Computed values

| Crystal | Symmetry | System | Theory | Remark | Formation energy [eV] |
|---|---|---|---|---|---|
| Y2NiSi3 | P6/mmm | neutral Y vacancy (next to 12 Si), 24-atom cell, from the pure elements | HSE | doubtful: it includes the strain energy of another functional's geometry | 4.6 |
| LaOH | R-3m, no. 166 | neutral H vacancy, 24-atom supercell, elemental reference states | GGA-PBEsol | - | 1.3 |
| Ra₂ZnBi₂ | C2/c, no. 15 | neutral Ra vacancy, 30-atom supercell, elemental reference states | r2SCAN+rVV10+SOC | doubtful: it includes the strain energy of another functional's geometry | 2.9 |
| Ti₂Ir₂NiCuGa₂ | P-4m2, no. 115 | neutral Ti-on-Cu antisite defect, 32-atom supercell, elemental reference states | r²SCAN | - | -0.6 |
| SnGe2Si4 | Imm2 | neutral Sn vacancy (next to 2 Ge and 2 Si), 28-atom cell, from the pure elements | GGA-PBEsol | - | 2.4 |
| Sn₄GeS₄Se | Cm, no. 8 | neutral Sn vacancy (site 1 of 4), 30-atom supercell, elemental reference states | r²SCAN | doubtful: it includes the strain energy of another functional's geometry | 0.0 |
| MgCdZnS₃ | Cm, no. 8 | neutral S vacancy (next to 1 Cd, 2 Mg and 1 Zn), 36-atom supercell, elemental reference states | PET-OMat-S (machine-learned potential) | - | 3.4 |
| CsNaPb₂Br₆ | R3, no. 146 | neutral Na self-interstitial, 30-atom supercell, elemental reference states | optB86b-vdW | doubtful: it includes the strain energy of another functional's geometry | -0.6 |
| Hf3Sn2S5Se5 | P3m1 | neutral S-on-Sn antisite (site 2 of 2), 45-atom cell, from the pure elements | MS0 | doubtful: it includes the strain energy of another functional's geometry | 2.8 |
| Zr5CSb3 | P63/mcm | neutral O interstitial, 36-atom cell, from the pure elements | rMS-RPBEl | doubtful: it includes the strain energy of another functional's geometry | -1.8 |
| RhPd4Cu5 | P4/mmm | neutral Cu vacancy (site 2 of 3), 40-atom cell, from the pure elements | MACE-MPA-0 (machine-learned potential) | - | 1.1 |
| Ru₃Te₈ | R-3, no. 148 | neutral Ru vacancy, in the ruthenium-rich limit, using a cell of 33 atoms | HSE | doubtful: it includes the strain energy of another functional's geometry | 1.8 |
| SrCaNiZn | R3m, no. 160 | neutral Zn-on-Ni antisite defect, 28-atom supercell, elemental reference states | HSE | doubtful: it includes the strain energy of another functional's geometry | 0.2 |
| Ga₂AlN₂As | Pm, no. 6 | neutral N vacancy (site 2 of 4), 24-atom supercell, elemental reference states | PET-OMat-S (machine-learned potential) | - | 2.0 |
| Sc₂IrCo | P4/mmm, no. 123 | neutral Sc vacancy, 32-atom supercell, elemental reference states | SevenNet-0 (machine-learned potential) | - | 3.6 |
| Zr₅Si₂As | Fmmm, no. 69 | neutral N at an interstitial site, 32-atom supercell, elemental reference states | r²SCAN | - | -2.6 |
| WMoCuAl₅ | P4/mmm, no. 123 | neutral Al-on-W antisite defect, 32-atom supercell, elemental reference states | r²SCAN | - | 1.7 |
| Cs₄HBr₃ | Cmmm, no. 65 | neutral Br vacancy (site 1 of 2), 32-atom supercell, elemental reference states | GGA-PBEsol | - | 4.1 |
| ordered MoS₁.₇₅Te₀.₂₅ | Cm, no. 8 | neutral Te-on-S antisite defect (site 5 of 7), 24-atom supercell, elemental reference states | optB88-vdW | doubtful: it includes the strain energy of another functional's geometry | 1.4 |
| Pb₄Sn₂Se₃Te₃ | P1, no. 1 | neutral Pb vacancy (site 4 of 4), 24-atom supercell, elemental reference states | r2SCAN+rVV10 | - | 1.6 |
| GaAl₃P₂As₂ | Cmm2, no. 35 | neutral P vacancy, 32-atom supercell, elemental reference states | r2SCAN+rVV10 | - | 4.5 |
| MgZr₃Ni₈ | Cm, no. 8 | neutral Mg-on-Ni antisite defect (site 4 of 4), 36-atom supercell, elemental reference states | GGA-PBEsol | doubtful: it relaxed to a cell whose proportions differ from the given one's by over 8% | 1.4 |
| Nb2Ru3In | P4/mmm | neutral Nb-on-In antisite, 24-atom cell, from the pure elements | GGA-PBEsol | - | 0.5 |
| Sc₃ZnAl₃Ge₂ | P31m, no. 157 | neutral Al self-interstitial, 27-atom supercell, elemental reference states | r2SCAN+SOC | doubtful: it includes the strain energy of another functional's geometry | 3.8 |
| Sc₃IrO | Cmcm, no. 63 | neutral Sc vacancy (15-fold site), 30-atom supercell, elemental reference states | GGA-PBEsol | - | 2.6 |
| Ti₂Ir₉Ni | P4/mmm, no. 123 | neutral Ir vacancy (site 3 of 4), 48-atom supercell, elemental reference states | GGA-PBEsol | - | 2.8 |
| Cs₂AgFeCl₆ | Fm-3m, no. 225 | neutral Cl vacancy, 40-atom supercell, elemental reference states | r²SCAN | not the ground state; doubtful: the run may have ended in a false, metastable or unconverged electronic or spin state | 1.8 |
| MgCd₃Sn₂O₆ | Pm, no. 6 | neutral Cd-on-Sn antisite defect (site 2 of 2), 24-atom supercell, elemental reference states | BLYP+D3 | doubtful: it includes the strain energy of another functional's geometry | 1.2 |
| WMo₂VSe₈ | Pmm2, no. 25 | neutral Se vacancy (next to 1 Mo and 2 V), 24-atom supercell, elemental reference states | r2SCAN+rVV10 | doubtful: it includes the strain energy of another functional's geometry | 2.4 |
| In3GaAs3Sb | Pmm2 | neutral Sb vacancy, 32-atom cell, from the pure elements | BLYP | doubtful: it includes the strain energy of another functional's geometry | 0.8 |
| MgZn₂O₃ | P-3m1, no. 164 | neutral Zn-on-Mg antisite defect, 48-atom supercell, elemental reference states | r2SCAN+rVV10 | - | 2.9 |
| HfSnGe2O8 | Imm2 | neutral H interstitial, 36-atom cell, from the pure elements | TPSS | doubtful: it includes the strain energy of another functional's geometry | 1.3 |